Simulation summary

Formula; Space group; Method; ωp [eV]; Root mean square (RMS) electron velocity on the Fermi surface [×10⁵ m/s]; ρ0λ product [×10⁻¹⁶ Ω m²]; Smallest principal plasma frequency [eV]; Plasma frequency along the direction where it is highest [eV]; Resistivity scaling figure of merit ρλ for the best axis [×10⁻¹⁶ Ω m²]
La3Nb2N6; I4/mmm, #139; r²SCAN; 2.81; 5.25; 36.7; 0.47; 3.42; 25.0